Simulation summary

third transition structure in water-induced Si-N bond breaking of the SiF$_3$-N(SiH$_3$)$_2$ model cluster of silicon nitride, in aqueous solution, no further explicit waters, etchant at 1 mol/L, associative path; at this point: Si-N breaks by ωB97M-V/SMD//B3LYP-D4 -> Si-N Wiberg bond order (bond to the leaving group) 0.13, intrinsic atomic orbital charge on the central Si 2.09 e, intrinsic atomic orbital charge on the leaving N -1.16 e
third transition state for H₃PO₄-assisted hydrolysis of the Si–N bond in the silicon nitride cluster model SiF₃-NHSi(OH)₃ in aqueous solution, 3 further explicit waters, etchant at 1 mol/L, associative path; at this point: Si-O forms by ωB97M-V/SMD//B3LYP-D4 -> Si-N Wiberg bond order (bond to the leaving group) 0.47, intrinsic atomic orbital charge on the central Si 2.01 e, intrinsic atomic orbital charge on the leaving N -0.97 e, Si-O Wiberg bond order (forming bond) 0.04
the first transition state in the aqueous cleavage of the Si-N bond of Si(NHSiH3)2(NH2)-NH2 (a cluster model of silicon nitride) by OH⁻ with N(CH3)4⁺, 3 further explicit waters, etchant at 1 mol/L, its parts already together, associative path; at this point: Si-O forms by ωB97M-V/SMD//B3LYP-D4 -> Si-N Wiberg bond order (bond to the leaving group) 0.74, intrinsic atomic orbital charge on the central Si 1.71 e, intrinsic atomic orbital charge on the leaving N -0.99 e, Si-O Wiberg bond order (forming bond) 0.16
third transition state, F⁻(aq) cleavage of Si-N in SiF$_3$-NHCH$_3$ (cluster model of SiCN), 3 further explicit waters, etchant at 1 mol/L, associative path; at this point: 3 H transfers by ωB97M-V/SMD//B3LYP-D4 -> Si-N Wiberg bond order (bond to the leaving group) 0.56, intrinsic atomic orbital charge on the central Si 1.95 e, intrinsic atomic orbital charge on the leaving N -0.76 e
first transition state for breaking the Si-N bond between Si(NHSiH$_3$)$_2$(NH$_2$) and NHSiH$_3$ (SiN cluster model) by HF together with HCl in aqueous solution, 3 further explicit waters, etchant at 1 mol/L, its parts already together, associative path; at this point: Si-F forms and H transfer by ωB97M-V/SMD//B3LYP-D4 -> Si-N Wiberg bond order (bond to the leaving group) 0.81, intrinsic atomic orbital charge on the central Si 1.75 e, intrinsic atomic orbital charge on the leaving N -1.17 e, Si-F Wiberg bond order (forming bond) 0.11
the first transition state in the aqueous cleavage of the Si-N bond of Si(OH)3-NHSi(NH2)3 (a cluster model of silicon nitride) by F⁻, 3 further explicit waters, etchant at 1 mol/L, associative path; at this point: Si-F forms by ωB97M-V/SMD//B3LYP-D4 -> Si-N Wiberg bond order (bond to the leaving group) 0.75, intrinsic atomic orbital charge on the central Si 1.86 e, intrinsic atomic orbital charge on the leaving N -1.20 e, Si-F Wiberg bond order (forming bond) 0.23
the first intermediate in the aqueous cleavage of the Si-N bond of Si(NH2)F2-N(SiH3)2 (a cluster model of silicon nitride) by H2F3⁻, 3 further explicit waters, etchant at 1 mol/L, associative path; at this point: adduct by ωB97M-V/SMD//B3LYP-D4 -> Si-N Wiberg bond order (bond to the leaving group) 0.74, intrinsic atomic orbital charge on the central Si 1.92 e, intrinsic atomic orbital charge on the leaving N -1.32 e
third intermediate in the aqueous cleavage of the Si-N bond of SiF3-N(SiH3)2 (a cluster model of silicon nitride) by F⁻, 6 further explicit waters, etchant at 1 mol/L, associative path; at this point: adduct by ωB97M-V/SMD//B3LYP-D4 -> Si-N Wiberg bond order (bond to the leaving group) 0.38, intrinsic atomic orbital charge on the central Si 1.95 e, intrinsic atomic orbital charge on the leaving N -1.10 e, Si-O Wiberg bond order (new bond) 0.58
the first intermediate in the aqueous cleavage of the Si-N bond of Si(NHSiH3)2(NH2)-NHSiH3 (a cluster model of silicon nitride) by F⁻ with NH4⁺, 3 further explicit waters, etchant at 1 mol/L, its parts already together, associative path; at this point: adduct by ωB97M-V/SMD//B3LYP-D4 -> Si-N Wiberg bond order (bond to the leaving group) 0.74, intrinsic atomic orbital charge on the central Si 1.74 e, intrinsic atomic orbital charge on the leaving N -1.17 e, Si-F Wiberg bond order (new bond) 0.43
fifth transition state in the aqueous cleavage of the Si-N bond of SiF2-NH in the ring SiF2NH(SiH2NH)3 (a cluster model of silicon nitride) by water (helped by H3PO4), 3 further explicit waters, etchant at 1 mol/L, associative path; at this point: 2 H transfers by ωB97M-V/SMD//B3LYP-D4 -> Si-N Wiberg bond order (bond to the leaving group) 0.48, intrinsic atomic orbital charge on the central Si 1.85 e, intrinsic atomic orbital charge on the leaving N -0.94 e
TS3 of the acid hydrolysis of the Si-N bond in Si(NH$_2$)$_2$(OH)-NHSiH$_3$ (a silicon nitride cluster model) with H$_3$O⁺ in water, 4 further explicit waters, etchant at 1 mol/L, associative path; at this point: 2 H transfers by ωB97M-V/SMD//B3LYP-D4 -> Si-N Wiberg bond order (bond to the leaving group) 0.76, intrinsic atomic orbital charge on the central Si 1.77 e, intrinsic atomic orbital charge on the leaving N -1.18 e
the third transition state in the aqueous cleavage of the Si-N bond of Si(NH2)(OH)2-NHSiH3 (a cluster model of silicon nitride) by H2F3⁻, 3 further explicit waters, etchant at 1 mol/L, associative path; at this point: Si-N breaks by ωB97M-V/SMD//B3LYP-D4 -> Si-N Wiberg bond order (bond to the leaving group) 0.10, intrinsic atomic orbital charge on the central Si 1.95 e, intrinsic atomic orbital charge on the leaving N -1.02 e
the second transition state in the aqueous cleavage of the Si-N bond of Si(NHSiH3)2(NH2)-NHSiH3 (a cluster model of silicon nitride) by HF with H3PO4, 3 further explicit waters, etchant at 1 mol/L, its parts already together, associative path; at this point: H transfer by ωB97M-V/SMD//B3LYP-D4 -> Si-N Wiberg bond order (bond to the leaving group) 0.62, intrinsic atomic orbital charge on the central Si 1.75 e, intrinsic atomic orbital charge on the leaving N -1.09 e
third transition structure in water-induced Si-N bond breaking of the Si(NH$_2$)$_2$(OH)-NHSiH$_3$ model cluster of silicon nitride, in aqueous solution, 1 further explicit water, in pure water, associative path; at this point: H transfer by ωB97M-V/SMD//B3LYP-D4 -> Si-N Wiberg bond order (bond to the leaving group) 0.41, intrinsic atomic orbital charge on the central Si 1.77 e, intrinsic atomic orbital charge on the leaving N -0.95 e
second transition-state structure of F⁻-induced Si-N bond rupture in aqueous Si(NH$_2$)$_3$-NH$_2$ (Si₃N₄ cluster), 4 further explicit waters, etchant at 1 mol/L, associative path; at this point: H transfer by ωB97M-V/SMD//B3LYP-D4 -> Si-N Wiberg bond order (bond to the leaving group) 0.73, intrinsic atomic orbital charge on the central Si 1.76 e, intrinsic atomic orbital charge on the leaving N -1.00 e
second transition-state structure of F⁻-induced Si-N bond rupture in aqueous Si(NH$_2$)$_2$(OH)-NHSiH$_3$ (Si₃N₄ cluster), 6 further explicit waters, etchant at 1 mol/L, associative path; at this point: H transfer by ωB97M-V/SMD//B3LYP-D4 -> Si-N Wiberg bond order (bond to the leaving group) 0.49, intrinsic atomic orbital charge on the central Si 1.79 e, intrinsic atomic orbital charge on the leaving N -1.05 e
the first intermediate in the aqueous cleavage of the Si-N bond of Si(NH2)2(OH)-NHSiH3 (a cluster model of silicon nitride) by HF, 4 further explicit waters, etchant at 1 mol/L, associative path; at this point: adduct by ωB97M-V/SMD//B3LYP-D4 -> Si-N Wiberg bond order (bond to the leaving group) 0.76, intrinsic atomic orbital charge on the central Si 1.81 e, intrinsic atomic orbital charge on the leaving N -1.19 e, Si-F Wiberg bond order (new bond) 0.48
second intermediate in the aqueous cleavage of the Si-N bond of Si(SiH3)2(NH2)-NHSiH3 (a cluster model of silicon-rich nitride) by water, 3 further explicit waters, in pure water, associative path; at this point: adduct by ωB97M-V/SMD//B3LYP-D4 -> Si-N Wiberg bond order (bond to the leaving group) 0.36, intrinsic atomic orbital charge on the central Si 0.94 e, intrinsic atomic orbital charge on the leaving N -0.95 e, Si-O Wiberg bond order (new bond) 0.79
second transition state for Si-N bond cleavage in the silicon nitride cluster model SiF₃-NHSi(OH)₃ by H₃PO₄ in water, 3 further explicit waters, etchant at 1 mol/L, associative path; at this point: H transfer by ωB97M-V/SMD//B3LYP-D4 -> Si-N Wiberg bond order (bond to the leaving group) 0.62, intrinsic atomic orbital charge on the central Si 2.00 e, intrinsic atomic orbital charge on the leaving N -1.10 e
second transition state in the aqueous cleavage of the Si-N bond of Si(CH2SiH3)(OH)2-NHSiH3 (a cluster model of SiCN) by HF with H3PO4, 3 further explicit waters, etchant at 1 mol/L, its parts already together, associative path; at this point: Si-N breaks by ωB97M-V/SMD//B3LYP-D4 -> Si-N Wiberg bond order (bond to the leaving group) 0.08, intrinsic atomic orbital charge on the central Si 1.88 e, intrinsic atomic orbital charge on the leaving N -1.01 e
first transition state in the aqueous cleavage of the Si-N bond of SiCl(OH)2-NHSiH3 (a cluster model of nitride with leftover Cl) by two HF, 3 further explicit waters, etchant at 1 mol/L, its parts already together, associative path; at this point: Si-F forms and 2 H transfers by ωB97M-V/SMD//B3LYP-D4 -> Si-N Wiberg bond order (bond to the leaving group) 0.81, intrinsic atomic orbital charge on the central Si 1.73 e, intrinsic atomic orbital charge on the leaving N -1.19 e, Si-F Wiberg bond order (forming bond) 0.18
first intermediate on the Si–N cleavage pathway for OH⁻ attack on the SiN_x model cluster SiF$_3$-NHSiH$_3$ in water, 2 further explicit waters, etchant at 1 mol/L, associative path; at this point: adduct by ωB97M-V/SMD//B3LYP-D4 -> Si-N Wiberg bond order (bond to the leaving group) 0.73, intrinsic atomic orbital charge on the central Si 1.96 e, intrinsic atomic orbital charge on the leaving N -1.19 e, Si-O Wiberg bond order (new bond) 0.68
the first intermediate in the aqueous cleavage of the Si-N bond of SiF3-N(SiH3)2 (a cluster model of silicon nitride) by acetic acid, 3 further explicit waters, etchant at 1 mol/L, associative path; at this point: adduct by ωB97M-V/SMD//B3LYP-D4 -> Si-N Wiberg bond order (bond to the leaving group) 0.75, intrinsic atomic orbital charge on the central Si 1.98 e, intrinsic atomic orbital charge on the leaving N -1.34 e, Si-O Wiberg bond order (new bond) 0.57
second transition state of attack by aqueous HF with H$_3$O⁺ on the SiBN model cluster SiF$_3$-NHBH$_2$ (Si–N cleavage pathway), 3 further explicit waters, etchant at 1 mol/L, its parts already together, associative path; at this point: H transfer by ωB97M-V/SMD//B3LYP-D4 -> Si-N Wiberg bond order (bond to the leaving group) 0.56, intrinsic atomic orbital charge on the central Si 2.06 e, intrinsic atomic orbital charge on the leaving N -0.92 e
the second transition state in the aqueous cleavage of the Si-N bond of SiF3-N(CH3)SiH3 (a cluster model of SiCN) by F⁻, 3 further explicit waters, etchant at 1 mol/L, associative path; at this point: Si-O forms by ωB97M-V/SMD//B3LYP-D4 -> Si-N Wiberg bond order (bond to the leaving group) 0.70, intrinsic atomic orbital charge on the central Si 1.96 e, intrinsic atomic orbital charge on the leaving N -1.02 e, Si-O Wiberg bond order (forming bond) 0.12
the second intermediate in the aqueous cleavage of the Si-N bond of SiF3-NHSiH3 (a cluster model of silicon nitride) by HF, 6 further explicit waters, etchant at 1 mol/L, associative path; at this point: adduct by ωB97M-V/SMD//B3LYP-D4 -> Si-N Wiberg bond order (bond to the leaving group) 0.49, intrinsic atomic orbital charge on the central Si 2.06 e, intrinsic atomic orbital charge on the leaving N -0.97 e
fourth intermediate in the aqueous cleavage of the Si-N bond of SiF3-NHSiH3 (a cluster model of silicon nitride) by H3PO4, 6 further explicit waters, etchant at 1 mol/L, associative path; at this point: adduct by ωB97M-V/SMD//B3LYP-D4 -> Si-N Wiberg bond order (bond to the leaving group) 0.45, intrinsic atomic orbital charge on the central Si 1.92 e, intrinsic atomic orbital charge on the leaving N -0.93 e
the third intermediate in the aqueous cleavage of the Si-N bond of SiF3-NHSiH3 (a cluster model of silicon nitride) by HF, 1 further explicit water, etchant at 1 mol/L, associative path; at this point: adduct by ωB97M-V/SMD//B3LYP-D4 -> Si-N Wiberg bond order (bond to the leaving group) 0.44, intrinsic atomic orbital charge on the central Si 2.00 e, intrinsic atomic orbital charge on the leaving N -0.94 e, Si-O Wiberg bond order (new bond) 0.35